Crystal  Symmetry  Functional  Result
Zr₂Ag  P4/nmm  r2SCAN  mean Bader charge (Zr) 0.41 e; mean Bader charge (Ag) -0.75 e
Li₂EuSiO₄  I4̄2m  r2SCAN  net moment 0.88 μB per atom
tantalum pentoxide  Pbam  r2SCAN  elastic constant (C44) 30.2 GPa; elastic constant (C55) 7.1 GPa; elastic constant (C66) 31.8 GPa
Ti₃Pd₄Sb₄  Pm  r2SCAN  electrons per atom (filled shells, Sb 5p) 3.6; band centre from the Fermi level (filled shells, Sb 5p) -3.65 eV
Ni2Si  P-62m  r2SCAN  mean Bader basin volume (Ni) 10.8 Å³; mean Bader basin volume (Si) 10.5 Å³
CClF3  Cmc21  r2SCAN+rVV10  distance to the next valence band 0.00 eV
YNbPt2Sn2  Pmn21  r2SCAN + SOC  valence spin splitting 0.00 meV; valence spin splitting coefficient α 0.07 eV Å; conduction spin splitting 6 meV
Ag₂HgSnF₈  P2/m  r2SCAN  distance to the next valence band 0.05 eV
Rb₂AgAsS₄  Fddd  r2SCAN+rVV10  nearest neighbours (As–S) 2.18 Å; nearest neighbours (Ag–S) 2.61 Å; nearest neighbours (Rb–S) 3.36 Å
BaMg₅Sb₄  P3̄m1  r2SCAN+rVV10  distance to the next valence band 0.13 eV
Ge₃As₂P  C2/m  r2SCAN+rVV10 shifted to the HSE06 gap  computed onset above band gap 0.40 eV; onset of direct absorption at 10 per μm 2.30 eV; direct absorption at 589 nm 7.6 per μm; efficiency of an ideal solar cell 0.5 μm thick by direct absorption 23.6 %
Sr₂Pd₄Ge₃P  P4̄m2  r2SCAN  colour CIELAB (L*) 82; colour CIELAB (a*) -2; colour CIELAB (b*) 20; colour CIELAB (C*) 20
HfTi2Se6  P-31m  r2SCAN+rVV10  permittivity at 633 nm (ε1) -1.0; permittivity at 633 nm (ε2) 16
LaIrC₂  Cc  r2SCAN  elastic constant (C11) 240 GPa; elastic constant (C12) 122 GPa; elastic constant (C13) 111 GPa; elastic constant (C22) 235 GPa; elastic constant (C23) 116 GPa; elastic constant (C33) 384 GPa
CrVO3  P1  r2SCAN+U shifted to the HSE06 gap  refractive index at 589 nm (nearly perpendicular to the ac plane) 2.41; refractive index at 589 nm (at 15° from a) 2.48; refractive index at 589 nm (at 15° from c) 2.49
SrAs  P6̄m2  r2SCAN+rVV10  distance to the next valence band 0.00 eV